{"formula": "bare AlN(10-10)", "case": "Cl atom (in ClH2Si; bonded to Si, and to Al of the surface) of reacted SiH2Cl2 (split into ClH2Si (on Al and N) and Cl (on Al)), coverage 1.08 per nm²", "xc": "r2SCAN+rVV10", "remark": "other products may be lower", "Cl–Si bond length [angstrom]": 2.29, "adsorbate–surface Cl–Al bond length [angstrom]": 2.28, "height along the surface normal, measured from the adsorbate-free slab's topmost heavy atom [angstrom]": 2.1}
{"formula": "(001) CuCl2 surface", "case": "top Cu atom (originally bonded to 4 Cl) carrying 1 acac (the surface has 1 Cl fewer), 1.67 nm² cell", "xc": "r2SCAN+rVV10", "remark": "a lower magnetic state may exist", "Bader charge on Cu [e]": 1.12, "overall QTAIM (Bader) charge of the ligands [e]": -0.49, "outward displacement Δz of the copper atom [angstrom]": 1.74, "shortest bond distance from the Cu atom to the surface [angstrom]": 2.26, "number of bonds still linking the Cu atom to the surface": 2}
{"formula": "chlorine interstitial in a-InGaZnO4", "case": "at a site where it rests at charge -1 as a chloride ion, with Cl bonded to In at 2.47 Å, In at 2.68 Å, Zn at 2.70 Å, In at 2.82 Å, Fermi level at the conduction band minimum, against ½Cl2", "xc": "DD-PBE0", "remark": "a learned potential made the glass; not checked against measurements; one site in one model", "formation energy in charge state -1 [eV]": -1.02}
{"formula": "amorphous WO3 with an OH density of 4.1 nm⁻², as a model of native W oxide", "case": "reaction Ru(tmm)(CO)3 → Ru(tmm)(CO)2* + CO (Ru(tmm)(CO)3 = tricarbonyl(trimethylenemethane)ruthenium), 1.46 nm² cell", "xc": "HSE06-D3(BJ)//r2SCAN+rVV10", "remark": "not checked against measurements; one patch of a glass that a learned potential made", "reaction energy before product desorption, relative to the separated reactants [eV]": 0.68, "reaction energy from the separated reactants to the separated products [eV]": 0.79, "product desorption energy [eV]": 0.11}
{"formula": "rutile TiO2", "case": "Ru dopant on a Ti site (RuTi)", "xc": "DD-RSH-CAM", "remark": "less sure for a partly filled d or f shell", "(+1/0) thermodynamic transition level above the valence band edge [eV]": 1.85, "(+1/0) thermodynamic transition level below the conduction band edge [eV]": 2.22, "(0/−1) thermodynamic transition level above the valence band edge [eV]": 2.45, "(0/−1) thermodynamic transition level below the conduction band edge [eV]": 1.63, "(−1/−2) thermodynamic transition level above the valence band edge [eV]": 3.17, "(−1/−2) thermodynamic transition level below the conduction band edge [eV]": 0.90}
{"formula": "Mo2N", "sg": "I41/amd", "case": "randomly placed N vacancies, 6.2 per 100 lattice sites, or 19% of the N sites, atoms at rest, averaged over directions", "xc": "r2SCAN + Kubo-Greenwood on PBEsol geometries", "remark": "not checked against measurements; the perfect host distorts too; even the perfect host changes shape in PBEsol, so it may not keep this structure", "residual electrical resistivity [μΩ cm]": 70.7, "ρ_res/c (c = defect concentration) [μΩ cm per % of sites]": 11}
{"formula": "amorphous 1:3:2 indium-gallium-zinc oxide", "case": "O atom (neighbours Ga at 1.82 Å (which has 4 O), Zn at 1.94 Å (4 O), Zn at 1.98 Å (4 O); 2.89 Å from the defect) at an O vacancy (charge +2; the missing O was bonded to 3 Ga; nearest metals Ga at 2.3 Å, Ga at 2.6 Å, Ga at 2.8 Å, Ga at 2.8 Å and Zn at 2.9 Å)", "xc": "r2SCAN ΔSCF", "remark": "not checked against measurements; a learned potential made the glass; without the cell's charged background, about 0.2 eV higher per unit of positive charge", "O 1s chemical shift in binding energy, referenced to the average of all O sites in the defect-free film [eV]": 0.14}
{"formula": "an isolated pair of neutral N and Nb atoms", "case": "lowest electronic state found, head-on collision, by centre-of-mass energy", "xc": "scalar-relativistic PBE0", "remark": "not checked against measurements", "closest-approach distance at 1 eV [angstrom]": 1.271, "closest-approach distance at 3 eV [angstrom]": 1.236, "closest-approach distance at 10 eV [angstrom]": 1.148, "closest-approach distance at 30 eV [angstrom]": 1.011, "closest-approach distance at 100 eV [angstrom]": 0.820, "closest-approach distance at 300 eV [angstrom]": 0.627}
{"formula": "S substitutional at the Se site of freestanding single-layer InSe", "xc": "r2SCAN+rVV10", "q at EF = E_VBM + Eg/2 [e]": 0.00}
{"formula": "gallium nitride GaN", "sg": "No. 186", "case": "inversion boundary (IDB* model) with (10-10) boundary plane, under 3% compressive strain along the plane's normal, counting the work against that constant stress, repeated every 30 Å", "xc": "HSE06 on r2SCAN geometries", "remark": "not checked against measurements", "theoretical bandgap of the fault-free crystal [eV]": 3.286}
{"formula": "reaction Ir(chd)* + O* → Ir* + cyclo[CH(O)CHCH2CH2CHCH]* on Ir(211)", "case": "chd: 1,3-cyclohexadiene", "xc": "harmonic transition-state theory on optB88-vdW//rev-vdW-DF2", "remark": "the same calculation in rev-vdW-DF2 missed its lab check on barriers; the barrier may be far too high, as the path may not begin at the reactant's lowest pose", "lg(kf/s⁻¹) at 200 °C, site-normalised, unit coverages": -23.8, "lg(kf/s⁻¹) at 300 °C, site-normalised, unit coverages": -17.2, "lg(kf/s⁻¹) at 400 °C, site-normalised, unit coverages": -12.7, "log10 of the reverse rate coefficient in s⁻¹ per surface site at 300 °C, for unit coverages of the reacting species": -3.6}
{"formula": "Al(CH3CH(CH2)CH3)Cp adsorbed on Al-terminated γ-TiAl(110)", "xc": "optB88-vdW//rev-vdW-DF2", "remark": "the same calculation in rev-vdW-DF2 missed its lab check", "E_f [reference phases: Al(s), CH4(g), H2(g)] [eV]": 6.89}